Calculated properties

crystal & space group & theory & enthalpy of formation [eV atom⁻¹] \\
\hline
tetragonal VFeGa & I4mm & r2SCAN & -0.05 \\